According to r²SCAN ΔSCF on r²SCAN+rVV10 geometries, a surface Hf atom (bonded to 5 O, and to Cl of the adsorbate; 0.9 Å below the adsorbate-free surface's top heavy atom; one of 2 alike) beside intact adsorbed SiCl4 on bare monoclinic-phase HfO2 (001) substrate (coverage 0.95 per nm²) (remark: its lab check passed, but had no case like this; the surface is metastable, as it has a lower form; its calibration, in a metal, may not carry over; at best metastable, as a reacted form is lower; less sure for a transition metal in a compound) has a Hf 4f7/2 core-level binding energy (CLBE, from the surface's pre-adsorption vacuum level, aligned to one measured peak) of 22.24 eV.